Compound; Symmetry; Case; Theory; Remark; Result
ZrF4 on α-cristobalite SiO2(101) with 4.9 single silanols per nm²; -; associative (non-dissociative) adsorption at 0.61 nm⁻²; ωB97M-V//r²SCAN+rVV10; the same calculation in r2SCAN+rVV10 missed its lab check; binding energy to the surface (negative if bound) -1.59 eV
hexagonal SiC; #186; (10-11)-oriented surface, 4H polytype, 15.5 Å slab, relaxed in the 1×1 cell, cut between atomic planes 0.48 Å apart, with Si outermost on one side and C on the other, on the side cut with C outermost, for the Si atom 0.71 Å below the outermost atom; r2SCAN; may depend on the slab's thickness; "out-of-plane displacement Δz from the bulk site (positive outward) -0.17 angstrom; lateral displacement relative to the bulk-terminated position 0.03 angstrom; QTAIM atomic charge 2.48 e; closest Si-C contact 1.731 angstrom; magnetic moment on the atom 0.00 μ_B"
Ga segregated to a substitutional site at the Σ5 (310)[001] STGB in fcc Ag; -; Ga boundary coverage Γ = 1/(0.27 nm²), extension normal to the boundary at 0 K with the in-plane lattice clamped, bicrystal with 40 sites, least width 4.1 Å and 13 Å between adjacent boundaries; RPBE; "not checked against measurements; usually a few % past an instability"; theoretical tensile strength (peak normal stress) 6.5 GPa
two-atom system of uncharged Ti and Ir in free space; -; most stable electronic state found, E = 0 for the dissociated atoms; scalar-relativistic r²SCAN; not checked against measurements; "energy relative to the separated atoms at R = 0.7 Å 678.9 eV; energy relative to the separated atoms at R = 0.8 Å 385.8 eV; energy relative to the separated atoms at R = 0.9 Å 224.0 eV"
V_O near the a-HfO2/a-InGa3Zn2O8 interface; -; a-InGa3Zn2O8 side of interface 2, d = 0.7 Å; HSE06; "one site in one model; one charge is only metastable; the glass itself may hold the carrier; a lower structure may be missing; this method missed its lab check"; defect level (+2/0) above E_V of a-InGa3Zn2O8 3.26 eV
gaseous Zn(NHtBu)⁺; -; singlet, cation of: (tert-butylamido)zinc; ωB97X-D3(BJ); the ion is at best metastable; distance between Zn and N 1.845 angstrom
the reaction CH2CHCH2* → CH2CHCH* + H* on Co(0001); -; -; harmonic transition-state theory on RPBE//rev-vdW-DF2; -; "log10 of the forward rate coefficient in s⁻¹ at 200 °C 7.8; log10 of the forward rate coefficient in s⁻¹ at 300 °C 8.7; log10 of the forward rate coefficient in s⁻¹ at 400 °C 9.4; 300 °C reverse rate constant per site at unit coverages, log10(k/s⁻¹) 8.7"
monoclinic ZrO2; P21/c; interstitial Fe; G0W0 from r²SCAN + r²SCAN relaxation energies; "a lower state may be missing; less sure for a partly filled d or f shell; a charge may not be stable; the host's gap may be too narrow; not converged with the cell's size; not checked against measurements"; (2−/−) charge transition level above the VBM 5.11 eV
the aqueous cleavage of the Si-N bond of SiF3-N(SiH3)2 (a cluster model of silicon nitride) by water (helped by H2PO4⁻); -; 3 further explicit waters, etchant at 1 mol/L, associative path; PBE0-D3(BJ)/SMD//B3LYP-D4; "this method missed its lab check; another path, with a much lower barrier, may be taken instead; ωB97M-V's Si-N barriers are far below those from measured etch rates"; "Gibbs energy of activation at 25 °C taken as the largest increase from the reactants or any preceding minimum on or off the reaction path 46.5 kJ mol⁻¹; log10 of the Eyring rate constant per bond (s⁻¹) at 25 °C and 1 M etchant 4.7"
[Ce(C2O4)(H2O)6]⁺ cation in water; -; "dodecahedral, doublet, ligand bound by 2 carboxyl O; ligand, in any protonation state: oxalate"; B3LYP-D4/C-PCM with 12 explicit outer waters; -; "average bond distance between Ce and the carboxyl O of the ligand 2.476 angstrom; mean Ce–O(water) bond distance 2.594 angstrom; number of solute–outer water hydrogen bonds with the solute as donor 10; hydrogen-bond number N_HB (donor: outer waters, acceptor: solute) 4"
amorphous HfO2 with 6.7×10¹⁴ OH/cm²; -; "reaction O-H* + Ru(tmm)(CO)3 → O-Ru(CO)3(tmm·H)* (Ru(tmm)(CO)3 = tricarbonyl(trimethylenemethane)ruthenium) at a full inhibitor layer of 3-hexyne (bound by hexyne + H* → C6H11*; 2.5 per nm²), less one molecule per cell,, cell footprint 1.19 nm², gas pressure set to 10 Pa"; transition-state theory on optB88-vdW//r²SCAN+rVV10; "not checked against measurements; from a constrained structure, not a true saddle; one patch of a glass that a learned potential made; the product can fall back, so it assumes a further step that takes 1 s; the true top may be higher; with estimated vibrations"; "log₁₀ of the net reaction rate per surface site (s⁻¹) at 150 °C, side reactions ignored -9.9; log₁₀ of the net reaction rate per surface site (s⁻¹) at 250 °C, side reactions ignored -10.8; log₁₀ of the net reaction rate per surface site (s⁻¹) at 350 °C, side reactions ignored -11.4"
Mn atom loss on electron ionization of gas-phase Mn(O2CH) (giving rearranged O2CH⁺ + 2e⁻); -; -; ωB97M-V//ωB97X-D3(BJ); not checked against measurements; minimum energy thermochemically required for the reaction at 0 K 11.07 eV
amorphous oxide of In and Ga in the atomic ratio 1:1; -; "O atom (bonded to 1 In and 2 Ga; 3.56 Å from the defect) at interstitial H (charge -1; as H on metal; nearest metals Ga at 1.7 Å, In at 2.0 Å, In at 2.7 Å, Ga at 3.0 Å and In at 3.6 Å)"; r2SCAN; "such values missed their lab check; a learned potential made the glass; usually not the lowest form at this charge"; "C_Q (e²qQ/h) of ¹⁷O 5.46 MHz; EFG asymmetry parameter η 0.42"
fluorinated MgO(111), with 13.1 bridging F per nm²; -; recoil ejection of F from the surface, 0.91 nm² slab at 0 K, outermost F launched along the outward normal, 3 bonds to substrate Mg; r2SCAN; -; "mean length of its F-Mg bonds to the surface (before the kick) 1.96 Å; net atomic charge from Bader analysis of the F atom about to be kicked -0.86 e; pre-recoil average Bader net charge of the magnesium atoms bonded to it 1.68 e"
wz-AlN:Ga,Gd with 8.33% Ga and 8.33% Gd as percentages of all cation sites; -; σ = 0, single SQS configuration, Al40Ga4Gd4N48; HSE06; -; v_L along c at constant D 9.29 km s⁻¹
PbTiO3(001) thin-film capacitor (polar tetragonal P4mm phase) with Ir-terminated IrAl(001) electrodes at zero bias (short circuit); -; 17 cation layers, TiO2-terminated, CsCl-type IrAl strained to match the film, abrupt interfaces, single domain; PBEsol on r²SCAN+rVV10 geometries; "the same calculation in r2SCAN+rVV10 missed its lab check; the electrode is strained by up to 8.3%; carriers spilled into the film in r2SCAN+rVV10, so barriers and fields reflect a pinned band edge, not the interface; includes any change in the interface's bonding"; ferroelectric modulation of the electron barrier height (polarisation away from minus towards the electrode) 0.79 eV
fluorosilicate glass (SiOF) with 7% F (modelled as Si36F8O68); -; reaction Si-F + HCl → Si-Cl + HF of one molecule with one Si-F bond, at one 1.57 Å bond picked as typical, with the attacked Si bonded to 1 F and 3 O, and the leaving F to 1 Si; PBE0-D3(BJ) on r²SCAN+rVV10 geometries; "the same calculation in r2SCAN+rVV10 missed its lab check on reaction energies; the glass is a bond-switching model"; reaction energy (relative to the gas-phase molecule and pristine glass, by-product in the gas phase, negative if exothermic) 0.54 eV
AlN(10-10) with each surface Al terminated by one F and each surface N by one H; -; etch step *AlF + *N + HF(g) + H2O(g) → *AlF-F + *N-H + H2O(g) (HF splitting its H-F bond over AlF and N, with H2O as the proton's relay), computational cell spanning 0.93 nm² in the surface plane; HSE06-D3(BJ)//r²SCAN+rVV10; "not checked against measurements; a better way to the gas may need less"; desorption energy of the gas-phase product 0.62 eV
underdense amorphous InGaZnO4 of density 5.53 g/cm³; -; "Zn atom (with a share of the trapped electrons; neighbours O at 1.95, 1.99 and 2.11 Å; nearest metal Zn at 2.52 Å; 2.46 Å from the defect) at an O vacancy holding one H (charge -1; as H on metal; the missing O was bonded to 1 Ga and 3 Zn; nearest metals Zn at 2.0 Å, Ga at 2.2 Å, Zn at 2.5 Å, Zn at 2.5 Å and Zn at 2.7 Å)"; r2SCAN; "a learned potential made the glass; it may ionize in a larger cell; metals trap two of the electrons, and in HSE06 such forms are almost never as stable as charge +1"; n_s(defect) − n_s(no defect) within the same atom's sphere 0.08
orthorhombic TiSi; #62; oxygen trapped by the silicon vacancy, O in 5-fold Ti coordination; r2SCAN; -; "O vibrational energy ħω (lowest of three modes, frozen host lattice) 33 meV; intermediate ħω of the three localized O modes in a rigid host lattice 36 meV; highest vibrational mode energy ħω of O (host atoms fixed) 71 meV"
single Cs atom on unsupported single-vacancy (SV) graphene, one C removed and the 3 vacancy-edge atoms exchanged for N; -; -; rev-vdW-DF2 on r²SCAN+rVV10 geometries; the same calculation in r2SCAN+rVV10 missed its lab check; "binding strength at the deepest site, measured from the isolated atom (positive if bound) 3.33 eV; relative energy of the permeation transition state (reference: isolated atom) 7.64 eV; most favourable site energy, adatom on the perfect sheet taken as zero -1.80 eV; energy of the penetration transition state referenced to the adatom on the pristine sheet 9.17 eV"
pseudomorphic Rh on Mo(110); -; -; r²SCAN+rVV10; this method missed its lab check on wetting; "incremental formation energy per atom of layer 1 vs. unstrained bulk metal (negative values indicate wetting) -0.60 eV; formation energy per atom of monolayer 2 relative to the unstrained bulk metal 0.44 eV; formation energy per atom of monolayer 3 relative to the unstrained bulk metal 0.22 eV; Δγ = (E_ML/sub − E_sub − N E_bulk)/A -1.37 J m⁻²; mean adatom binding energy in the first ML, gas-phase atom reference (positive = bound) 6.38 eV; energy per film atom to move the first monolayer from on top of the substrate to just below its top layer 0.68 eV"
surface reaction Mo(N(CH3)2)_ads → Mo_ads + N(CH3)2_ads on Mo(110); -; -; harmonic transition-state theory on r²SCAN+rVV10//rev-vdW-DF2; the same calculation in rev-vdW-DF2 missed its lab check on barriers; "log10 of the forward rate coefficient in s⁻¹ at 200 °C 8.1; log10 of the forward rate coefficient in s⁻¹ at 300 °C 9.0; log10 of the forward rate coefficient in s⁻¹ at 400 °C 9.5; 300 °C reverse rate constant per site at unit coverages, log10(k/s⁻¹) 7.3"
bare TiN(100) surface; -; ordered monolayer of the phosphonic acid C18H39O3P (R-PO(OH)2 → RPO3* + H2, R = octadecyl), surface density 4.48 molecules per nm², 2 in each cell; r²SCAN+rVV10 on rev-vdW-DF2 geometries; not checked against measurements; φ (uncoated substrate) 2.78 eV